DFT results

[a mean-field microkinetic model on r2SCAN+rVV10//rev-vdW-DF2 (worse than guessing on published processes)] thermal ALD of Ru on Ru(10-15) using Ru(Me-amd)2(CO)2 and N2H4, doses: 10 Pa for 2 s then 100 Pa for 10 s, with 5 s purges, Me-amd: N,N'-dimethylacetamidinate (remark: this model missed its lab check; every site acts as a step edge in the model; the precursor already loosens a ligand as it lands; the model has no sink for the precursor's carbon, so any that stays limits growth; self-limited growth): net growth per cycle (GPC) of Ru at 300 °C = 0.17 atoms/nm², net growth per cycle (GPC) of Ru at 400 °C = 0.45 atoms/nm²
[a mean-field microkinetic model on rev-vdW-DF2 (worse than guessing on published processes)] thermal ALD of RuSi on Ru/Si-terminated CsCl-type RuSi(110) from RuH2(PF3)4, then SiHCl3, then H2, doses: 10 Pa for 2 s then 100 Pa for 10 s then 100 Pa for 10 s, with 5 s purges (remark: this model missed its lab check; growth from the precursor alone may be false; some by-products' volatility is assumed; self-limited growth; the precursor alone deposits more if its residues can form a compound; growth that counts as self-limited may still rise with the dose): net growth per cycle (GPC) of Ru at 400 °C = 4.5 atoms/nm², net growth per cycle (GPC) of Si at 400 °C = 5.0 atoms/nm²